DFT results

Q: What does DFT-PBEsol give for barium monosilicide (Cmcm) (+1.5% biaxial strain in the (001) plane) (remark: doubtful)?
A: The average Fermi velocity is 2.978 10⁵ m/s.

Task: estimate the DFT-PBE result for elemental iron (I4/mmm) (+6.75% shear strain between [100] and [001]).
Answer: net spin moment 0.00 μ_B/atom
In experiments on Fe (bct, I4/mmm), the saturation moment per atom is 2.2 μB (40 K, 0.8 nm film on MgO(001), Au capped, polarised neutron reflection).

Task: estimate the r2SCAN+D3(BJ) result for ordered In₀.₇₅Ga₀.₂₅Te₀.₅Se₀.₅ (P3m1) (+2% uniaxial strain along [1-100]).
Answer: ⟨ε⊥⟩ -0.499 %

Task: estimate the DFT (r2SCAN) result for WC-type tungsten mononitride.
Answer: stiffness matrix element C13 282.9 GPa, stiffness matrix element C33 730.7 GPa and stiffness matrix element C44 128.1 GPa